DFT results

Q: What does r²SCAN+rVV10 give for the reaction Na-O + NH3 → Na-NH2 + H-O of one molecule with one Na-O bond in non-crystalline Na2Si2O5 (one 2.33 Å bond picked as representative, attacked Na with 5 O and leaving O with 1 Si + 3 Na at 94°/101°/113° to the bond, unexposed site) (remark: a learned potential made the glass)?
A: The q_Bader(attacked Na) is 0.88 e and the net Bader charge on the departing O is -1.60 e.